## La2FePdO6(11-20) surface (space group R-3), 11.3 Å film
HSE06 results
remark: not the ground state; doubtful
calculated band gap: 0.3 eV

## GaBN2 (space group Amm2)
LDA results
mean electron mass: 0.52 m_e

## NiTa2S6, atomically thin sheet
LDA results
work function: 5.8 eV

## Sc2PBi(11-20) surface (space group R-3m), 3.8 Å film
r2SCAN results
surface energy: 0.9 J/m2

## AgZn2TlS4 (space group I-42m)
PBEsol results
elastic Debye temperature: 242.4 K

## InAl8(001) surface (space group I4/mmm), 4.0 Å film
vdW-DF2 results
remark: doubtful: it includes the strain energy of another functional's geometry
surface energy: 0.4 J/m2

## HfV2P(110) surface (space group Cmcm), 12.6 Å film
PET-OMat-S (machine-learned potential) results
surface energy: 2.5 J/m2

## MgZrSn(100) surface (space group P4/nmm), 10.2 Å film
HSE12 results
calculated band gap: 0.0 eV

## MgGeO3 (space group P21/m), sheet, 1 layer
r²SCAN+rVV10 results
ionization energy: 8.3 eV

## W2Mo3S9Se, atomically thin sheet
HISS results
remark: doubtful
electron affinity: 4.0 eV

## V2WSi6(001) surface (space group C222), 6.4 Å film
HISS results
work function: 4.3 eV

## CdI2-type hafnium(IV) selenide, Ga on the Hf site (GaHf), 11.1% Ga
r2SCAN results
calculated widest gap near the Fermi level: 0.439 eV
calculated gap between filled and empty levels: 0.000 eV
measured: undoped HfSe2 (P-3m1): band gap = 1.13 eV

## LiAg3Ru2O6(010) surface (space group C2/m), 8.9 Å film
r²SCAN+rVV10 results
net moment: 0.2 μB/atom

## Zr2MoB6 (space group P6/mmm), Hf on the Zr site (HfZr), 1 in 12
HISS results
density of states within about 0.4 eV of the Fermi level: 0.212 states/eV per atom

## La2Zr2GeO9 (space group C2/m), N substituting for O (site 3 of 7), 1 in 18
DD-RSH-CAM results
calculated widest gap near the Fermi level: 4.096 eV
calculated gap between filled and empty levels: 4.096 eV
net spin moment of the cell: 1 μB
largest spin moment on one atom: 0.663 μB

## TiV3 (space group Cmcm)
PET-OMAD-S (machine-learned potential) results
remark: without LO-TO splitting
top optical phonon: 271 cm-1